Calculated properties

[SevenNet-l3i5 (machine-learned potential)] monoclinic NbZrSe₂Te₂ [P2/m, no. 10]: bulk modulus = 12 GPa
[PBE+D3(BJ)] trigonal ordered SnS₁.₂₅Se₀.₇₅ [P3m1, no. 156]: energy of formation = -0.48 eV per atom